Cu2HgTiTe4 in I-42m, no. 121
functional: LDA
formation energy: -0.20 eV/atom

Ta4SnC2P in P-6m2, no. 187
functional: HSE06
formation energy: -0.68 eV/atom

Nb2WTiC4 in P3m1, no. 156
functional: HSE06
remark: doubtful: it includes the strain energy of another functional's geometry
formation energy: -0.21 eV/atom

RbSc2Br7 in Cmmm
functional: r²SCAN
formation energy: -2.00 eV/atom

Zr2Ti3WC6 in P4/mmm, no. 123
functional: PBEsol
formation energy: -0.71 eV/atom

FeGa in P6/mmm, no. 191
functional: TM
formation energy: -0.17 eV/atom

CaTi2Au3 in P4/mmm, no. 123
functional: MS1
remark: doubtful: it includes the strain energy of another functional's geometry
formation energy: -0.59 eV/atom

B2Al2P3Sb in R3m
functional: PBEsol
formation energy: -0.07 eV/atom

SrInF6 in Fm-3m, no. 225
functional: r²SCAN
formation energy: -2.79 eV/atom

In4Ga3P7 in R3m, no. 160
functional: r²SCAN
formation energy: -0.40 eV/atom

SnHg4Se2Te3 in Cm
functional: PBEsol
formation energy: -0.15 eV/atom

NbSnO4 in P213, no. 198
functional: PBEsol
remark: doubtful: two programs disagree under PBEsol
formation energy: -1.95 eV/atom

Mg4Co in I4/m
functional: PBEsol
formation energy: 0.07 eV/atom

BeCd3S4 in I-42m, no. 121
functional: MACE-MPA-0 (machine-learned potential)
formation energy: -0.72 eV/atom

Zr3TiP2S4 in Pm, no. 6
functional: optB88-vdW
remark: doubtful: it includes the strain energy of another functional's geometry
formation energy: -1.55 eV/atom

Nb2Ga3Pd3 in C222
functional: LDA
remark: doubtful: it includes the strain energy of another functional's geometry
formation energy: -0.33 eV/atom

BaPd2Ge in R-3m, no. 166
functional: r²SCAN
formation energy: -0.68 eV/atom

PtCuAl in Imm2, no. 44
functional: optB86b-vdW
formation energy: -0.60 eV/atom

Al3InS2Se4 in P1, no. 1
functional: PBEsol
formation energy: -0.79 eV/atom

CdCu2Zn2Se5 in R3m, no. 160
functional: HSE06
formation energy: -0.48 eV/atom

HgZnSn2Sb4 in I-4, no. 82
functional: PBEsol
formation energy: 0.02 eV/atom

CsRbLi2Te2 in P4mm, no. 99
functional: PBEsol
formation energy: -1.07 eV/atom

La2Lu4CuAg in I4mm
functional: PET-OMat-S (machine-learned potential)
formation energy: -0.09 eV/atom

NbAuAl in I4mm, no. 107
functional: MACE-MPA-0 (machine-learned potential)
formation energy: -0.32 eV/atom

ZrNiSi2 in P4/nmm, no. 129
functional: LDA
remark: doubtful: it includes the strain energy of another functional's geometry
formation energy: -0.75 eV/atom

YRu2SiP in I4mm, no. 107
functional: r2SCAN+rVV10
formation energy: -1.12 eV/atom

Cd2MgSeTe2 in Imm2, no. 44
functional: LDA
formation energy: -0.60 eV/atom

RbBaP in F-43m
functional: HSE06
remark: doubtful: it includes the strain energy of another functional's geometry
formation energy: -0.69 eV/atom

Be2Cd3STe4 in R3m, no. 160
functional: HSE06
formation energy: -0.43 eV/atom

BaO4Br2 in Ccce, no. 68
functional: SOGGA
remark: doubtful: it includes the strain energy of another functional's geometry
formation energy: -0.91 eV/atom

Ti3S3SeTe2 in P31m, no. 157
functional: r2SCAN+D3(BJ)-ATM
formation energy: -1.30 eV/atom

MgYCuZn in F-43m, no. 216
functional: r²SCAN
formation energy: -0.28 eV/atom